First-principles data

| Crystal | Symmetry | Case | Method | Remark | Result | measured |
|---|---|---|---|---|---|---|
| Ag | Fm-3m | - | rev-vdW-DF2 | - | cohesive energy (E_coh) 2.77 eV atom⁻¹ | cohesive energy = 2.97 eV per atom (fcc) |
| atomic I adlayer on Si-terminated TiSi(210) (b < c < a) | - | surface cell area 0.97 nm² | optB88-vdW//rev-vdW-DF2 | not checked against measurements | E_f per adsorbate at 8.2 nm⁻² (average, referenced to I2(g)) -1.19 eV | - |
| Mo | Im-3m | hydrogen at an interstitial site, energetically preferred site, H with 4 neighboring Mo | r²SCAN | - | minimum H-Mo distance 1.84 Å; separation of the hydrogen atom from the closest ideal H-neighboring molybdenum lattice site 1.76 Å | - |
| gas-phase reaction RuCl3 + SiH4 → RuHCl2 + SiH3Cl | - | - | transition-state theory on CCSD(T)//PBE0-D3(BJ) | not checked against measurements; the program warned about an electronic state; the reactants first form a complex; oxidative addition wasn't searched | base-10 logarithm of the per-molecule reaction rate in s⁻¹ at 300 °C and p(co-reactant) = 100 Pa 6.3; base-10 logarithm of the per-molecule reaction rate in s⁻¹ at 400 °C and p(co-reactant) = 100 Pa 5.8 | - |
| single Ru-for-Si substitution in the terminating Si plane of ZrSi2(021) | - | axes c < a < b | r2SCAN+rVV10 on rescaled rev-vdW-DF2 geometries | the same calculation in rev-vdW-DF2 missed its lab check on pure metals | Ru_Si defect formation energy with chemical potentials from solid Ru and solid Si 1.72 eV; impurity segregation energy, E(this site) − E(same site type 5.6 Å deep) 0.06 eV | - |
| octafluorocyclobutane adsorbed on hydroxylated monoclinic HfO2(-111), with 2.3 terminal OH and 2.3 bridging OH per nm² | - | molecular adsorption, coverage 0.76 nm⁻² | rev-vdW-DF2//r2SCAN+rVV10 | not checked against measurements | ΔE_ads (negative means binding) -0.39 eV | - |
| thermal ALD cycle IrCl(CO)3 / purge / (CH3)3CNH2 / purge for Ir on Ir(111) | - | doses: 10 Pa for 2 s then 100 Pa for 10 s, with 5 s purges | a mean-field microkinetic model on optB88-vdW//rev-vdW-DF2 (worse than guessing on published processes) | this model missed its lab check; the model has no sink for the precursor's carbon, so any that stays limits growth; no growth of Ir; that may be false, as this functional puts deposition too far uphill; not yet steady | net GPC (Ir, 100 °C) 0.00 atoms/nm² | - |
| isolated neutral Cs–Bi atom pair | - | lowest-lying state found, measured from the free-atom dissociation limit | scalar-relativistic Hartree-Fock | not checked against measurements; lacks spin-orbit coupling, which matters here | pair interaction energy at an interatomic distance of 1.2 Å 185.9 eV; pair interaction energy at an interatomic distance of 1.3 Å 129.0 eV; pair interaction energy at an interatomic distance of 1.4 Å 91.07 eV; pair interaction energy at an interatomic distance of 1.5 Å 65.09 eV; pair interaction energy at an interatomic distance of 1.6 Å 46.86 eV; pair interaction energy at an interatomic distance of 1.8 Å 24.63 eV | - |